Task: estimate the rev-vdW-DF2 result for AgCuBrCl3 (space group P1) (remark: doubtful: the cells may be in different spin or electronic states, so their differences needn't come from the stated change).
Answer: E_mix (ref. Ag2BrCl3 and Cu2BrCl3, both Pm) 1.102 meV per atom